DFT results

We ran r²SCAN + T-matrix and Boltzmann transport on interstitial Fe in wurtzite AlN (P63mc) (charge +2, no free-carrier scattering, 1e20 defects/cm³) (remark: this method missed its lab check on dopants that give free carriers; the defect's scattering is probably a little low) and found that its mean defect scattering rate of 2 THz phonons is 0.71 ns⁻¹, its mean defect scattering rate of 3 THz phonons is 3.9 ns⁻¹, its mean defect scattering rate of 4 THz phonons is 13 ns⁻¹, its mean defect scattering rate of 6 THz phonons is 63 ns⁻¹, its mean defect scattering rate of 8 THz phonons is 120 ns⁻¹ and its mean defect scattering rate of 12 THz phonons is 150 ns⁻¹.

When substitutional Mo on the C site (MoC) in 4H-silicon carbide (4H phase, 1×10²⁰ cm⁻³ of off-center Mo_C(h) in the +2 charge state, akin to a vacancy-interstitial complex, without electron-phonon scattering) is calculated with r²SCAN + T-matrix and Boltzmann transport (remark: this method missed its lab check on dopants that give free carriers; the defect's scattering is probably a little low), the mean defect scattering rate of 2 THz phonons is 1.9 ns⁻¹, the mean defect scattering rate of 3 THz phonons is 110 ns⁻¹, the mean defect scattering rate of 4 THz phonons is 59 ns⁻¹, the mean defect scattering rate of 6 THz phonons is 240 ns⁻¹, the mean defect scattering rate of 8 THz phonons is 240 ns⁻¹ and the mean defect scattering rate of 12 THz phonons is 190 ns⁻¹.

When interstitial Fe in β-Ga2O3 (C2/m) (charge +1, 3 unpaired electrons, no free-carrier scattering, 1e20 defects/cm³) is calculated with HSE06 (partly with r²SCAN force constants) + T-matrix and Boltzmann transport (remark: the same calculation in r2SCAN missed its lab check on dopants that give free carriers; the defect's scattering is probably a little low; leaves out scattering by the defect's spin or reorientation; rough, as an atom is too loosely held to be harmonic), the mean defect scattering rate of 1.5 THz phonons is 100 ns⁻¹, the mean defect scattering rate of 2 THz phonons is 25 ns⁻¹, the mean defect scattering rate of 3 THz phonons is 98 ns⁻¹, the mean defect scattering rate of 4 THz phonons is 88 ns⁻¹ and the mean defect scattering rate of 6 THz phonons is 98 ns⁻¹.

We ran r²SCAN + T-matrix and Boltzmann transport on substitutional vanadium on the Ga site in gallium arsenide (neutral charge state, spin moment 2 μB, defect density 1×10²⁰ cm⁻³) (remark: this method missed its lab check; leaves out scattering by the defect's spin or reorientation) and found that its mean defect scattering rate of 0.5 THz phonons is 0.021 ns⁻¹, its mean defect scattering rate of 1 THz phonons is 0.42 ns⁻¹, its mean defect scattering rate of 1.5 THz phonons is 3.2 ns⁻¹, its mean defect scattering rate of 2 THz phonons is 17 ns⁻¹, its mean defect scattering rate of 3 THz phonons is 17 ns⁻¹ and its mean defect scattering rate of 4 THz phonons is 2.2 ns⁻¹.

When interstitial As in BN (F-43m) (charge -1, no free-carrier scattering, 1e20 defects/cm³) is calculated with HSE06 (partly with r²SCAN force constants) + T-matrix and Boltzmann transport (remark: the same calculation in r2SCAN missed its lab check on dopants that give free carriers; the defect's scattering is probably a little low; from a small supercell, whose images affect the defect strongly), the mean defect scattering rate of 3 THz phonons is 1.3 ns⁻¹, the mean defect scattering rate of 4 THz phonons is 5.0 ns⁻¹, the mean defect scattering rate of 6 THz phonons is 57 ns⁻¹, the mean defect scattering rate of 8 THz phonons is 560 ns⁻¹, the mean defect scattering rate of 12 THz phonons is 270 ns⁻¹ and the mean defect scattering rate of 16 THz phonons is 200 ns⁻¹.

When substitutional As on the O site (AsO) in magnesium oxide (N_defect = 1e20 cm^-3, charge state -1, free-carrier scattering omitted) is calculated with HSE06 (partly with r²SCAN force constants) + T-matrix and Boltzmann transport (remark: the same calculation in r2SCAN missed its lab check on dopants that give free carriers; the defect's scattering is probably a little low), the mean defect scattering rate of 2 THz phonons is 0.97 ns⁻¹, the mean defect scattering rate of 3 THz phonons is 6.5 ns⁻¹, the mean defect scattering rate of 4 THz phonons is 50 ns⁻¹, the mean defect scattering rate of 6 THz phonons is 360 ns⁻¹, the mean defect scattering rate of 8 THz phonons is 190 ns⁻¹ and the mean defect scattering rate of 12 THz phonons is 280 ns⁻¹.

When oxygen vacancies in alpha-aluminum oxide (N_defect = 1e20 cm^-3, charge state +2, free-carrier scattering omitted) is calculated with HSE06 (partly with r²SCAN force constants) + T-matrix and Boltzmann transport (remark: the same calculation in r2SCAN missed its lab check on dopants that give free carriers; the defect's scattering is probably a little low; a lower structure may have been missed; this charge state may not be the stable one), the mean defect scattering rate of 2 THz phonons is 1.1 ns⁻¹, the mean defect scattering rate of 3 THz phonons is 5.8 ns⁻¹, the mean defect scattering rate of 4 THz phonons is 18 ns⁻¹, the mean defect scattering rate of 6 THz phonons is 90 ns⁻¹, the mean defect scattering rate of 8 THz phonons is 130 ns⁻¹ and the mean defect scattering rate of 12 THz phonons is 160 ns⁻¹.